RPBE run on Zr-for-Al substitution at the Σ5 (310)[001] symmetric tilt grain boundary in NiAl of CsCl type, one solute atom per 0.78 nm² (remark: not checked against measurements) finished: segregation energy from a substitutional site in bulk NiAl (negative if bound) (most stable site) = -0.82 eV
r2SCAN+rVV10 run on S substituting for Al at the coincidence interface of NiAl(110) with two sheets of graphene, substituting on the most compressed Al site, one solute atom per 1.04 nm², matched at 9:20 surface cells, rotated by 30°, graphene strained by 0.8% and -1.2% (remark: not checked against measurements; an idealized interface, with no sites tried inside the graphene) finished: segregation energy from a substitutional site in bulk NiAl (negative if bound) = -0.47 eV
DFT (PBEsol) run on Mn substitution for Ni at the coincidence-lattice interface between NiAl(110) and O-terminated α-quartz SiO2(0001), one solute atom per 1.74 nm², matched at 15:8 surface cells, rotated by 30°, SiO2 strained by 2.9% and 0.8% (remark: not checked against measurements; an idealized interface, with no sites tried inside the SiO2; the partner has distorted) finished: segregation energy from a substitutional site in bulk NiAl (negative if bound) (most stable site) = -0.81 eV